r2SCAN run on CoSi2 [Fm-3m], Nb migration by the interstitial mechanism (remark: not checked against measurements) finished: activation energy for migration in three dimensions = 2.69 eV, dissolution energy of Nb at the rate-limiting saddle point (reference: bulk niobium) = 2.90 eV
PBEsol on r2SCAN geometries run on ZrSi2 [Cmcm], Al interstitial migration, c < a < b setting (remark: not checked against measurements) finished: E_m in the (010) plane = 1.39 eV, E_m (3D), upper bound = 3.38 eV, dissolution energy of Al at the rate-limiting saddle point (reference: bulk aluminum) = 4.02 eV
optB86b-vdW on r2SCAN geometries run on NbN [P-6m2], Ni diffusion by exchange with a vacancy, substitutional on the N site, paired with V_N (remark: not checked against measurements; activation energies built on it missed their lab check) finished: E_m in the (001) plane = 2.49 eV, E_m (3D), upper bound = 5.54 eV, peak energy of the highest impurity–vacancy exchange step, measured from the most strongly bound impurity–vacancy pair = 0.46 eV
r2SCAN run on cubic Sc2O3 [Ia-3], Pd interstitial migration, path: the lowest for long-range travel, charge 0 (remark: not checked against measurements) finished: diffusion barrier = 0.81 eV
PBEsol on r2SCAN geometries run on IrAl [Pm-3m], Mn diffusion by exchange with a vacancy, substitutional on the Al site, paired with V_Al (remark: not checked against measurements; activation energies built on it missed their lab check) finished: activation energy for migration in three dimensions = 3.00 eV, peak energy of the highest impurity–vacancy exchange step, measured from the most strongly bound impurity–vacancy pair = 3.00 eV
r2SCAN run on TiSi2 [Cmcm], Re diffusion by exchange with a vacancy, Ti-site substitution plus Ti vacancy, a < c < b cell convention (remark: not checked against measurements; an upper bound; activation energies built on it missed their lab check) finished: migration barrier E_m (∥ [001]) = 4.95 eV, upper-bound migration barrier for diffusion in the (010) plane = 5.43 eV, E_m (3D), upper bound = 6.80 eV, peak energy of the highest impurity–vacancy exchange step, measured from the most strongly bound impurity–vacancy pair = 4.30 eV
RPBE on r2SCAN geometries run on Au [Fm-3m], W diffusion by exchange with a vacancy, substitutional on the Au site, paired with V_Au (remark: not checked against measurements) finished: activation energy for migration in three dimensions = 1.49 eV, peak energy of the highest impurity–vacancy exchange step, measured from the most strongly bound impurity–vacancy pair = 1.49 eV, solute–vacancy binding enthalpy at 0 K (positive when the pair is bound) = 0.08 eV
RPBE on r2SCAN geometries run on Ru2Al3 [I4/mmm], Os migration by the vacancy mechanism, on Al's site, paired with a vacancy of Al (remark: not checked against measurements; an upper bound; activation energies built on it missed their lab check) finished: E_m in the (001) plane = 0.97 eV, E_m (3D), upper bound = 2.68 eV, peak energy of the highest impurity–vacancy exchange step, measured from the most strongly bound impurity–vacancy pair = 0.67 eV
PBEsol run on the W vacancy on Si-terminated C11b WSi2(101), ideal cut, lowest-energy termination (remark: the same calculation in r2SCAN missed its lab check on pure metals' adatoms; a lower path may exist; a lower form of the defect may exist; may depend on the cell's size; may not be converged with the cell's size; uses lower magnetic states in which it wasn't relaxed; this ideal face wouldn't be stable in equilibrium) finished: migration energy E_m for motion along [010] = 2.84 eV, activation energy for diffusion along [010] (formation + migration), stoichiometric crystal at 300 °C = 4.13 eV, TS energy along [010] relative to the unreconstructed defect = 2.84 eV, migration energy perpendicular to [010] = 3.98 eV, activation energy Q for diffusion transverse to [010], formation plus migration, at exact stoichiometry and 300 °C = 5.27 eV, energy difference ΔE (saddle point minus unreconstructed defect) for the path across [010] = 3.98 eV
optB86b-vdW on r2SCAN geometries run on Nb [Im-3m], Li interstitial migration (remark: not checked against measurements; too small to resolve in some methods; activation energies built on it missed their lab check) finished: activation energy for migration in three dimensions = 0.01 eV
optB86b-vdW on r2SCAN geometries run on RhAl [Pm-3m], Sn migration by the vacancy mechanism, starting from Sn on Rh's site and a vacancy of Rh, whose lowest pair has Sn moved to Al's site (remark: not checked against measurements; an upper bound; activation energies built on it missed their lab check) finished: activation energy for migration in three dimensions = 3.32 eV, peak energy of the highest impurity–vacancy exchange step, measured from the most strongly bound impurity–vacancy pair = 0.98 eV
r2SCAN run on Al [Fm-3m], Os diffusion by exchange with a vacancy, substitutional on the Al site, paired with V_Al (remark: not checked against measurements) finished: activation energy for migration in three dimensions = 2.38 eV, peak energy of the highest impurity–vacancy exchange step, measured from the most strongly bound impurity–vacancy pair = 2.38 eV, solute–vacancy binding enthalpy at 0 K (positive when the pair is bound) = -0.03 eV
optB86b-vdW on r2SCAN geometries run on Nb2N [P-31m], Ir migration by the interstitial mechanism (remark: not checked against measurements; a lower, disordered structure isn't counted) finished: E_m in the (001) plane = 0.62 eV, activation energy for migration in three dimensions = 1.89 eV, dissolution energy of Ir at the rate-limiting saddle point (reference: bulk iridium) = 6.44 eV
RPBE on r2SCAN geometries run on IrSi [Pnma], Be diffusion by exchange with a vacancy, Si-substitutional, in a pair with V_Si, axes chosen so that c > a > b (remark: not checked against measurements; activation energies built on it missed their lab check) finished: migration barrier E_m (∥ [010]) = 0.74 eV, E_m (3D), upper bound = 1.35 eV, peak energy of the highest impurity–vacancy exchange step, measured from the most strongly bound impurity–vacancy pair = 0.71 eV
RPBE on r2SCAN geometries run on NbB2 [P6/mmm], Sn migration by the vacancy mechanism, on Nb's site, paired with a vacancy of Nb (remark: not checked against measurements; activation energies built on it missed their lab check) finished: E_m in the (001) plane = 4.79 eV, E_m (3D), upper bound = 7.73 eV, peak energy of the highest impurity–vacancy exchange step, measured from the most strongly bound impurity–vacancy pair = 0.91 eV
RPBE on r2SCAN geometries run on Ni2Si [Pnma], Co migration by the vacancy mechanism, on Ni's site, paired with a vacancy of Ni, axes b < a < c (remark: not checked against measurements; activation energies built on it missed their lab check) finished: migration barrier E_m (∥ [010]) = 1.17 eV, upper-bound migration barrier for diffusion in the (100) plane = 1.57 eV, E_m (3D), upper bound = 1.67 eV, peak energy of the highest impurity–vacancy exchange step, measured from the most strongly bound impurity–vacancy pair = 1.17 eV
HSE06 run on 3C-SiC [F-43m], S interstitial migration, path: the lowest for long-range travel, charge 0 (remark: depends on the cell's size; not checked against measurements) finished: diffusion barrier = 1.41 eV, migration volume ΔV_m = ∂E_m/∂P = 0.7 Å3, minimum ∂E_m/∂ε_biax over orientations, (001) plane, tensile strain positive = -74 meV/%, rate of change of the diffusion barrier with equibiaxial tensile strain in the (001) plane, highest value over orientations = 105 meV/%, smallest signed change in migration barrier per unit tensile strain over all orientations, uniaxial stress along [110] = -62 meV/%, (∂E_m/∂ε)_max over orientations, uniaxial stress along [110], tension positive = 174 meV/%